ordered Cd0.5Zn0.5Te0.75Se0.25 (space group C2), evaluated at temperature T = 300 K; r2SCAN+rVV10; phonon frequency below which 50% of the heat is carried: 27 cm^-1; phonon frequency below which 90% of the heat is carried: 74 cm^-1
Ti2AlN (space group P63/mmc), at 600 K; r²SCAN; phonon frequency below which 50% of the heat is carried: 174 cm^-1; phonon frequency below which 90% of the heat is carried: 272 cm^-1
Ta3Ge (space group I-4), at 600 K; r²SCAN; phonon frequency below which 50% of the heat is carried: 43 cm^-1; phonon frequency below which 90% of the heat is carried: 94 cm^-1
hexagonal La2O2S (space group P-3m1), evaluated at temperature T = 600 K; r²SCAN; phonon frequency below which 50% of the heat is carried: 60 cm^-1; phonon frequency below which 90% of the heat is carried: 134 cm^-1
Ba3(AsO4)2 (space group R-3m), evaluated at temperature T = 300 K; r²SCAN; phonon frequency below which 50% of the heat is carried: 53 cm^-1; phonon frequency below which 90% of the heat is carried: 205 cm^-1
SrMn2(P2O7)2 (space group P-1), evaluated at temperature T = 300 K; r2SCAN+U; phonon frequency below which 50% of the heat is carried: 66 cm^-1; phonon frequency below which 90% of the heat is carried: 305 cm^-1
SrGa4S7 (space group Pmn21), at 300 K; r²SCAN; phonon frequency below which 50% of the heat is carried: 30 cm^-1; phonon frequency below which 90% of the heat is carried: 122 cm^-1
Ca2ZnP2 (space group Cmc21), evaluated at temperature T = 300 K; r²SCAN; phonon frequency below which 50% of the heat is carried: 55 cm^-1; phonon frequency below which 90% of the heat is carried: 178 cm^-1
MnV4Se8 (space group F-43m), evaluated at temperature T = 300 K; r²SCAN; phonon frequency below which 50% of the heat is carried: 40 cm^-1; phonon frequency below which 90% of the heat is carried: 70 cm^-1
Ga2Al2As2O9 (space group Pbam), evaluated at temperature T = 300 K; r²SCAN; phonon frequency below which 50% of the heat is carried: 50 cm^-1; phonon frequency below which 90% of the heat is carried: 349 cm^-1
ordered Mg0.2Zn0.8O (space group P3m1), evaluated at temperature T = 600 K; r²SCAN; phonon frequency below which 50% of the heat is carried: 84 cm^-1; phonon frequency below which 90% of the heat is carried: 226 cm^-1
Lu2CCl2 (space group R-3m), at 300 K; r2SCAN+rVV10; phonon frequency below which 50% of the heat is carried: 60 cm^-1; phonon frequency below which 90% of the heat is carried: 159 cm^-1
Hf2ZrNi4Sb4 (space group I-42m), evaluated at temperature T = 300 K; r²SCAN; phonon frequency below which 50% of the heat is carried: 52 cm^-1; phonon frequency below which 90% of the heat is carried: 128 cm^-1
Zn3BeSe4 (space group P-43m), evaluated at temperature T = 600 K; r²SCAN; phonon frequency below which 50% of the heat is carried: 53 cm^-1; phonon frequency below which 90% of the heat is carried: 99 cm^-1
AgFeO2 (space group C2/c), evaluated at temperature T = 600 K; r2SCAN+U; phonon frequency below which 50% of the heat is carried: 105 cm^-1; phonon frequency below which 90% of the heat is carried: 269 cm^-1
SrZnO2 (space group Pnma), at 300 K; r²SCAN; phonon frequency below which 50% of the heat is carried: 67 cm^-1; phonon frequency below which 90% of the heat is carried: 186 cm^-1